1. bare Cu(100), ordered monolayer of the alkyne C6H10 (R-C≡CH → RCC* + ½ H2, R = butyl): rev-vdW-DF2 (remark: not checked against measurements; a small difference, which magnifies errors) differential reaction energy per molecule from 3.94 to 4.51 molecules/nm² (negative = favorable) -1.2 eV, differential reaction energy per molecule from 4.51 to 5.26 molecules/nm² (negative = favorable) -1.0 eV
2. hydroxylated α-Al2O3(0001), with 15.3 bridging OH per nm², ordered monolayer of the aminosilane C14H16F17NSi (O-H* + R-SiMe2(NMe2) → O-SiMe2R* + HNMe2, R = 1H,1H,2H,2H-perfluorodecyl): BEEF-vdW on rev-vdW-DF2 geometries (remark: not checked against measurements; a small difference, which magnifies errors) differential reaction energy per molecule from 2.04 to 2.56 molecules/nm² (negative = favorable) -0.5 eV, differential reaction energy per molecule from 2.56 to 3.41 molecules/nm² (negative = favorable) 8.3 eV
3. adsorbate-free Ru(0001) surface, ordered monolayer of the thiol C11H24OS (R-SH → RS* + ½ H2, R = 11-hydroxyundecyl): rev-vdW-DF2 (remark: not checked against measurements; a small difference, which magnifies errors) differential reaction energy per molecule from 3.97 to 4.54 molecules/nm² (negative = favorable) -3.1 eV, differential reaction energy per molecule from 4.54 to 5.29 molecules/nm² (negative = favorable) -2.6 eV
4. W(110) (clean surface), inhibitor layer of pinacolborane (bound by HBpin → BC6H12O2* + ½ H2), 1.48 nm² supercell: optB88-vdW//r2SCAN+rVV10 (remark: r2SCAN+rVV10 missed its lab check on layers' densities and losses; its electronic state is in doubt; this form may be reached only by further steps) stepwise reaction energy per added molecule for a coverage increase from 2.7 to 3.4 molecules/nm² 3.08 eV
5. adsorbate-free Mo(110) surface, ordered monolayer of the amine C10H6F17N (R-NH2 → RNH2*, R = 1H,1H,2H,2H-perfluorodecyl): rev-vdW-DF2 (remark: not checked against measurements; a small difference, which magnifies errors) differential reaction energy per molecule from 2.38 to 2.86 molecules/nm² (negative = favorable) -1.7 eV, differential reaction energy per molecule from 2.86 to 3.58 molecules/nm² (negative = favorable) -1.2 eV
6. amorphous HfO2 with 6.7 OH/nm², inhibitor layer of butanethiol (bound by BuSH + OH* → C4H9S* + H2O), 1.19 nm² supercell: HSE06-D3(BJ)//r2SCAN+rVV10 (remark: r2SCAN+rVV10 missed its lab check on layers' densities and losses; one patch of a glass that a learned potential made) stepwise reaction energy per added molecule for a coverage increase from 0 to 0.8 molecules/nm² -0.45 eV, stepwise reaction energy per added molecule for a coverage increase from 0.8 to 1.7 molecules/nm² -0.44 eV, stepwise reaction energy per added molecule for a coverage increase from 1.7 to 2.5 molecules/nm² -0.34 eV, stepwise reaction energy per added molecule for a coverage increase from 2.5 to 3.3 molecules/nm² -0.31 eV, stepwise reaction energy per added molecule for a coverage increase from 3.3 to 4.2 molecules/nm² 0.35 eV
7. methylated amorphous SiO2 as a model for SiOCH, with 2.8 Si–CH3 nm⁻² and 1.4 OH nm⁻², inhibitor layer of (3-aminopropyl)triethoxysilane (bound by APTES + H* → SiC7H18NO2* + C2H6O), 1.45 nm² supercell: HSE06-D3(BJ)//r2SCAN+rVV10 (remark: r2SCAN+rVV10 missed its lab check on layers' densities and losses; another form might fill its gaps; one patch of a glass that a learned potential made; the slab may have a lower form; this layer may not form) stepwise reaction energy per added molecule for a coverage increase from 0 to 0.7 molecules/nm² -1.10 eV, stepwise reaction energy per added molecule for a coverage increase from 0.7 to 1.4 molecules/nm² 0.31 eV
8. native copper oxide modeled as Cu2O(100) with 5.6 bridging OH nm⁻², inhibitor layer of butanal (bound by butanal → C4H8O*), 1.43 nm² supercell: optB88-vdW//r2SCAN+rVV10 (remark: r2SCAN+rVV10 missed its lab check on layers' densities and losses; sensitive to the site; this layer may not form) stepwise reaction energy per added molecule for a coverage increase from 0 to 0.7 molecules/nm² -0.14 eV, stepwise reaction energy per added molecule for a coverage increase from 0.7 to 1.4 molecules/nm² -0.51 eV, stepwise reaction energy per added molecule for a coverage increase from 1.4 to 2.1 molecules/nm² -0.47 eV, stepwise reaction energy per added molecule for a coverage increase from 2.1 to 2.8 molecules/nm² -0.94 eV, stepwise reaction energy per added molecule for a coverage increase from 2.8 to 3.5 molecules/nm² -0.55 eV, stepwise reaction energy per added molecule for a coverage increase from 3.5 to 4.2 molecules/nm² -0.60 eV